HSE12 gives the (11-20) surface of CaAlSiH [P3m1] (10.3 Å film) a calculated band gap of 1.1 eV.
HSE06 gives the (101̄0) face of Cu₅Si (pentacopper silicide) [P6̄2m] (7.6 Å thin film) a calculated band gap of 0.0 eV.